compound; space group; case; theory; remark; result
alpha-La₂W₂O₉; -; Ba_W defect (5-fold site), substitution level 1/4; PBEsol; doubtful: it relaxed to a cell whose proportions differ from the given one's by over 8%; "net spin magnetization integrated over the cell 4 Bohr magnetons; highest spin magnetic moment among all atomic sites 0.689 Bohr magnetons"
Sc₃VRu₄; P4/mmm; -; PET-OMat-S (machine-learned potential); -; bulk elastic modulus 157 GPa
NiVO₄; Imma; Sn_V defect, substitution level 1/6; PBEsol; doubtful: the moment doesn't fit the electron count, so bands are partly filled on this k-mesh; "density of states within about 0.4 eV of the Fermi energy 0.442 states/eV per atom; spin polarisation near the Fermi level 9.13 %; net spin magnetization integrated over the cell 1.341 Bohr magnetons; highest spin magnetic moment among all atomic sites 0.332 Bohr magnetons"
CoNi₃Al₃(100) surface; Imm2; 6.6 Å slab; rMS-RPBEl; -; "spin polarisation near the Fermi level -34.57 %; highest spin magnetic moment among all atomic sites 1.811 Bohr magnetons"
NdAgSn; P63mc; -; MS1; doubtful: it includes the strain energy of another functional's geometry; formation enthalpy -0.61 eV per atom
W₃Mo₂Ge₂Si₈; C2/m; -; LDA; -; density of states within about 0.4 eV of the Fermi energy 0.147 states/eV per atom
Ca₃RhGa₃Ge₂(101̄0) surface; P6̄2m; 5.9 Å slab; PBEsol; -; surface energy per unit area 1.09 J/m²
IrCo₂Ni; -; (112̄0) thin film, ~8 Å thick, outermost Co replaced by Ru; HISS; doubtful: the run may have ended in a false, metastable or unconverged electronic or spin state; work function Φ 4.35 eV
Sb2Se2Te; R3m; Ir substituting for Sb (next to 6 Se), 1 in 14; r²SCAN+rVV10+SOC; -; substitution energy 0.48 eV
Sc6P2As3Sb; P-1; Te substituting for As (site 1 of 2), 1 in 9; r²SCAN; -; substitution energy 0.47 eV
CuIrS₂; P2₁/m; Ir_S[0] defect (site 2 of 2), supercell of 32 atoms; DD-r²SCANH; -; "calculated electronic gap between occupied and empty levels 0.824 eV; net spin magnetization integrated over the cell 1 Bohr magnetons; highest spin magnetic moment among all atomic sites 0.690 Bohr magnetons"
RhCo₈(100) surface; I4/mmm; 14.9 Å slab; HSE06; -; net magnetic moment μ 1.83 μ_B/atom
W2ReS3Se3; Cm; sheet, 2 layers; rVV10; -; density of states within about 0.2 eV of the Fermi energy 0.607 states/eV per atom
TaTi3C4; Cmmm; neutral Ta vacancy, 48-atom cell, from the pure elements; r²SCAN+SOC; doubtful: it includes the strain energy of another functional's geometry; formation energy E_f 7.88 eV
Ba₂SrAg₆; P3̄1m; V_Ba[0] defect, 27-atom cell, μ_i = μ_i(pure element); r²SCAN; -; formation energy E_f 2.79 eV
In2GeSTe2; P3m1; (11-20) surface, 6.2 Å film; PBEsol; -; "⟨d_NN⟩ 2.684 Å; slab thickness d between the centres of the outermost atoms 4.726 Å; shortest interatomic distance d_min 2.325 Å"
RbNaMg₂P₂; P4mm; -; AM05; -; "calculated widest DOS gap near the Fermi level E_F 1.246 eV; calculated electronic gap between occupied and empty levels 1.246 eV"
Zr4CrZn3; P4/mmm; (110) surface, 4.6 Å film; HISS; doubtful: it includes the strain energy of another functional's geometry; surface energy per unit area 1.51 J/m²
Ba₈RhAu₄; R3̄m; V_Ba[0] defect (3-fold site), 26-atom cell, μ_i = μ_i(pure element); PBEsol; -; formation energy E_f 1.53 eV
ZrSn₃S₈; P3m1; Pb_Sn defect (site 3 of 3), doped with 11.1% lead; HSE12s; -; "calculated widest DOS gap near the Fermi level E_F 1.694 eV; calculated electronic gap between occupied and empty levels 1.694 eV"
SrMgBiI; R3̄m; -; HSE06+D3; -; calculated band-gap energy 1.88 eV
Ca3CrN3; Cmcm; (001) surface, 7.5 Å film; LDA; -; net magnetic moment μ 0.14 μ_B/atom
monoclinic lutetium sesquioxide; C2/m; Luᵢ[0] defect, in the lutetium-rich limit, using a cell of 30 atoms; HSE06; doubtful: it includes the strain energy of another functional's geometry; formation energy E_f 7.34 eV
Sn4Ge4SeTe7; P1; neutral Te-on-Ge antisite (site 2 of 4), 32-atom cell, from the pure elements; HSE06; doubtful: it includes the strain energy of another functional's geometry; formation energy E_f 0.90 eV